First-principles data

Q: What does PBE0 give for molybdenum on the silicon site in tetragonal Ba₃SiO₅ in I4/mcm (1 in every 4 substituted) (remark: doubtful: differences from other cells or methods may come from unequal k-meshes, smearings or other settings)?
A: The largest spin moment on one atom is 1.002 μB.

Q: What does r2SCAN-L give for neutral krypton at an interstitial site in orthorhombic SrLu₂O₄ in Cmcm (28-atom simulation cell, with respect to the elemental phases) (remark: doubtful: it includes the strain energy of another functional's geometry)?
A: The formation energy is 7.56 eV.

Task: estimate the r2SCAN+rVV10 result for hexagonal Zr₃RhNi₂Ga₃ in P-62m.
Answer: density of states within about 0.2 eV of the Fermi level 0.498 states/eV per atom

Q: What does r2SCAN meta-GGA give for a (100)-oriented tetragonal Ta₂NbSi₂ surface in P4/mbm (6.7-Å-thick slab)?
A: The work function is 4.51 eV.